Computed values

ωB97X-D3(BJ) predicts that SiClI(CH₃)₂ + HI → SiClI₂CH₃ + CH₄ (gas-phase protonolysis) has an activation entropy at 298 K and 1 bar (from separated reactants, singlet path) of -151.9 J/(mol K) and a zero-point contribution to the activation enthalpy (from separated reactants, singlet path) of 7.1 kJ/mol. ωB97X-D3(BJ) gives Ta(CH₃)₃Cl₂ + CH₃SH → Ta(CH₃S)(CH₃)₃Cl + HCl (gas-phase protonolysis) an activation entropy at 298 K and 1 bar (from separated reactants, singlet path) of -170.3 J/(mol K) and a zero-point contribution to the activation enthalpy (from separated reactants, singlet path) of -2.0 kJ/mol. ωB97X-D3(BJ) predicts that the gas-phase ligand exchange AlH(CH₃)₂ + (CH₃)₃CNH₂ → AlH((CH₃)₃CNH)(CH₃) + CH₄ has an activation entropy at 298 K and 1 bar (from separated reactants, singlet path) of -183.9 J/(mol K) and a zero-point contribution to the activation enthalpy (from separated reactants, singlet path) of -3.1 kJ/mol. ωB97X-D3(BJ) gives PtCl₂(CO)₂ + HBr → PtBrCl(CO)₂ + HCl (gas-phase protonolysis) an activation entropy at 298 K and 1 bar (from separated reactants, singlet path) of -139.9 J/(mol K) and a zero-point contribution to the activation enthalpy (from separated reactants, singlet path) of -3.6 kJ/mol. ωB97X-D3(BJ) predicts that the gas-phase reaction CoCp2 + SiCl(OSiH3)3 → CoCpCl + Si(OSiH3)3(cyclo[CHCHCHCHCH]) (second reactant: a molecular model of a chloride; surface modeled: silica) has an activation entropy at 298 K and 1 bar (from separated reactants, doublet path) of -237.3 J/(mol K) and a zero-point contribution to the activation enthalpy (from separated reactants, doublet path) of 11.5 kJ/mol. ωB97X-D3(BJ) predicts that the gas-phase ligand-exchange reaction W(CH₃)₆ + SiH₂Cl₂ → W(CH₃)₅Cl + SiH₂ClCH₃ has an activation entropy at 298 K and 1 bar (from separated reactants, singlet path) of -207.4 J/(mol K) and a zero-point contribution to the activation enthalpy (from separated reactants, singlet path) of 12.5 kJ/mol. ωB97X-D3(BJ) predicts that the gas-phase ligand-exchange reaction SnHCl₃ + BH₃ → SnH₂Cl₂ + BH₂Cl has an activation entropy at 298 K and 1 bar (from separated reactants, singlet path) of -146.1 J/(mol K) and a zero-point contribution to the activation enthalpy (from separated reactants, singlet path) of 12.7 kJ/mol. ωB97X-D3(BJ) gives the vapor-phase oxidative addition (OA) step RhH(CO)₃ + HBr → RhH₂Br(CO)₃ an activation entropy at 298 K and 1 bar (from separated reactants, singlet path) of -141.7 J/(mol K) and a zero-point contribution to the activation enthalpy (from separated reactants, singlet path) of 3.0 kJ/mol. ωB97X-D3(BJ) gives the gas-phase conversion of NiCl₂ to Ni(SiCl₃)Cl via silylation by Si₂Cl₆ with release of SiCl₄ (remark: spin-contaminated) an activation entropy at 298 K and 1 bar (from separated reactants, singlet path) of -186.0 J/(mol K) and a zero-point contribution to the activation enthalpy (from separated reactants, singlet path) of 2.7 kJ/mol. ωB97X-D3(BJ) gives the gas-phase ligand-exchange reaction MoHF₅ + SiH₄ → MoH₂F₄ + SiH₃F an activation entropy at 298 K and 1 bar (from separated reactants, singlet path) of -144.3 J/(mol K) and a zero-point contribution to the activation enthalpy (from separated reactants, singlet path) of 7.8 kJ/mol. ωB97X-D3(BJ) predicts that the gas-phase protolysis Ga(C2H5)2(OH) + H2O → Ga(C2H5)(OH)2 + C2H6 has an activation entropy at 298 K and 1 bar (from separated reactants, singlet path) of -153.8 J/(mol K) and a zero-point contribution to the activation enthalpy (from separated reactants, singlet path) of -1.4 kJ/mol. ωB97X-D3(BJ) gives the gas-phase ligand exchange Pt(CH3)3Cp + GeH4 → PtH(CH3)2Cp + GeH3CH3 an activation entropy at 298 K and 1 bar (from separated reactants, singlet path) of -169.8 J/(mol K) and a zero-point contribution to the activation enthalpy (from separated reactants, singlet path) of 6.3 kJ/mol. ωB97X-D3(BJ) gives the gas-phase silylation MoH2(EtCp)2 + SiH4 → MoH2(EtCp)(SiH3) + EtCpH (EtCpH: 1-ethylcyclopentadiene) an activation entropy at 298 K and 1 bar (from separated reactants, triplet path) of -125.6 J/(mol K) and a zero-point contribution to the activation enthalpy (from separated reactants, triplet path) of -8.5 kJ/mol. ωB97X-D3(BJ) predicts that the gas-phase protolysis Pt(CH3)2(CO)2 + N2H4 → Pt(NH2NH)(CH3)(CO)2 + CH4 has an activation entropy at 298 K and 1 bar (from separated reactants, singlet path) of -165.4 J/(mol K) and a zero-point contribution to the activation enthalpy (from separated reactants, singlet path) of -11.4 kJ/mol. ωB97X-D3(BJ) gives the gas-phase ligand-exchange reaction WO(CH₃)₃Cl + Al(CH₃)₃ → WO(CH₃)₄ + Al(CH₃)₂Cl an activation entropy at 298 K and 1 bar (from separated reactants, singlet path) of -217.2 J/(mol K) and a zero-point contribution to the activation enthalpy (from separated reactants, singlet path) of 12.7 kJ/mol.